With r²SCAN, we obtain for MgIn2SeS2Te in P1 (on the lattice of MgGa2SeS2Te) an avg. NN distance rNN of 2.482 Å and a mean In-site bond distance (CN = 4) of 2.548 Å. Calculations on Al₄BNAs₄ in R3m (same cell size and shape as Al₄BNP₄) with r²SCAN yield an avg. NN distance rNN of 2.118 Å and a mean first-shell distance at the As site of 2.253 Å. Calculations on Mg₄STe₃ in Cm (+2% biaxial strain in (001), no Poisson relaxation) with r²SCAN yield an avg. NN distance rNN of 2.661 Å, a min. S–1NN distance of 2.503 Å and a longest S–X distance (X = first-shell neighbor) of 2.606 Å. With HSE06+D3, we obtain for Hf₂SnSe₆ in P3̄m1 (+1.5% biaxial strain in (0001), no Poisson relaxation) an avg. NN distance rNN of 2.686 Å, a min. Hf–1NN distance of 2.678 Å and a longest Hf–X distance (X = first-shell neighbor) of 2.679 Å. Calculations on ZnAl₆SiN₈ in P4̄2m (same cell size and shape as ZnGa₆SiN₈) with r²SCAN yield an avg. NN distance rNN of 1.871 Å and a mean Al-site bond distance (CN = 4) of 1.935 Å. Calculations on scandium monogermanide (ScGe) in Cmcm (+1.6% biaxial strain in (001), no Poisson relaxation) with r²SCAN yield an avg. NN distance rNN of 2.721 Å, a min. Sc–1NN distance of 2.808 Å and a longest Sc–X distance (X = first-shell neighbor) of 3.084 Å. With HSE06+D3, we obtain for Bi₄As₂Se₃ in P3̄m1 (uniaxially strained by -3% along [11̄00], zero transverse strain) an avg. NN distance rNN of 2.836 Å, a min. Se–1NN distance of 2.795 Å and a longest Se–X distance (X = first-shell neighbor) of 3.061 Å. Calculations on Ag₂InBS₄ in I4̄ (same cell size and shape as Ag₂GaBS₄) with r²SCAN yield an avg. NN distance rNN of 2.122 Å and a mean In-site bond distance (CN = 4) of 2.431 Å. Calculations on silver trifluoride (AgF₃) in R3̄c with r²SCAN yield an avg. NN distance rNN of 2.033 Å, a unit-cell parameter c of 14.07 Å and a mean Ag-site bond distance (CN = 6) of 2.033 Å. With r²SCAN, we obtain for Sr2Au in Fm-3m (on the lattice of Sr2Ir) an avg. NN distance rNN of 3.129 Å and a mean Au-site bond distance (CN = 8) of 3.129 Å. Calculations on HgZn₄STe₄ in R3m (uniaxially strained by +1% along [11̄00], zero transverse strain) with r²SCAN yield an avg. NN distance rNN of 2.582 Å, a min. Te–1NN distance of 2.634 Å and a longest Te–X distance (X = first-shell neighbor) of 2.788 Å. With r²SCAN, we obtain for ScSbO3 in R3m (on the lattice of InSbO3) an avg. NN distance rNN of 2.020 Å and a mean Sc-site bond distance (CN = 6) of 2.193 Å.